{"formula": "α-AlF3(01-12) at its fivefold site", "case": "reaction Al(CF3COO)* + 2 F* → Al vacancy + AlF2(CF3COO)(g) at a top Al atom (originally bonded to 5 F), 1.92 nm² cell", "xc": "ωB97M-V//r2SCAN+rVV10", "remark": "not checked against measurements", "desorption energy of the volatile etch product [eV]": 6.33}
{"formula": "(100) HfF4", "case": "reaction Hf(OiPr)3* + F* → Hf vacancy + HfF(OiPr)3(g) at a top Hf atom (originally bonded to 6 F), 1.52 nm² slab cell", "xc": "ωB97M-V//r2SCAN+rVV10", "remark": "not checked against measurements; a state may be metastable", "desorption energy of the volatile etch product [eV]": 4.31}
{"formula": "(110) CuCl", "case": "reaction CuI* → Cu vacancy + CuI(g) at a top Cu atom (originally bonded to 3 Cl), 1.60 nm² slab cell", "xc": "ωB97M-V//r2SCAN+rVV10", "remark": "not checked against measurements; the whole slab distorted, so it may not be the real surface", "desorption energy of the volatile etch product [eV]": 2.85}
{"formula": "(110) ZnF2", "case": "reaction Zn(acnac)* + F* → Zn vacancy + ZnF(acnac)(g) (acnac = 4-iminopent-2-en-2-olate) at a top Zn atom (originally bonded to 5 F), 1.65 nm² slab cell", "xc": "HSE06-D3(BJ)//r2SCAN+rVV10", "remark": "not checked against measurements", "desorption energy of the volatile etch product [eV]": 3.58}